Calculated properties

| compound | symmetry | functional | remark | formation energy per atom [eV per atom] |
|---|---|---|---|---|
| MgNiCu | Imma | LDA | doubtful: it includes the strain energy of another functional's geometry | -0.2 |
| Ir2 Ta1 Ti3 | No. 65 | PET-OMAD-S (machine-learned potential) | - | -0.6 |